Calculated properties

Task: estimate the transition-state theory on RPBE//r²SCAN+rVV10 result for the reaction O-SiH2(NEt2)* + H2O → O-SiH2(OH)* + HNEt2 (co-reactant's ligand exchange; following O-H* + SiH2(NEt2)2 → O-SiH2(NEt2)* + HNEt2; the grafted Si is bonded to one O of the surface) on OH-covered a-InGaZnO₄ with 6.9 OH nm⁻² (A = 1.16 nm² per surface cell) (remark: r2SCAN+rVV10 missed its lab check on barriers; a lower path may exist; one patch of a glass that a learned potential made).
Answer: log rate (base 10, s⁻¹ per free site) with the gas at 1 Torr as the initial state, at 100 °C -6.1, log rate (base 10, s⁻¹ per free site) with the gas at 1 Torr as the initial state, at 200 °C -4.6, log rate (base 10, s⁻¹ per free site) with the gas at 1 Torr as the initial state, at 300 °C -3.6, log rate (base 10, s⁻¹ per free site) with the gas at 1 Torr as the initial state, at 400 °C -2.9, log10 of the surface reaction rate constant in s⁻¹, starting from the adsorbed state, at 100 °C 1.3 and log10 of the surface reaction rate constant in s⁻¹, starting from the adsorbed state, at 200 °C 3.5

Q: What does transition-state theory on rev-vdW-DF2//r²SCAN+rVV10 give for the etch step (*O)SiF3 + *Si-F → *O-*Si + SiF4(g) (SiF4 leaving, with a neighbour's F; once the site has reacted with 2 HF) on low-cristobalite SiO₂(101) with 4.9 F per nm² (surface area of 1.63 nm² per cell) (remark: r2SCAN+rVV10 missed its lab check on barriers; a lower path may exist)?
A: The log10 of the rate constant for crossing the barrier (in s⁻¹) at 25 °C is -37.7, the log10 of the rate constant for crossing the barrier (in s⁻¹) at 250 °C is -16.4 and the log10 of the rate constant for crossing the barrier (in s⁻¹) at 600 °C is -5.1.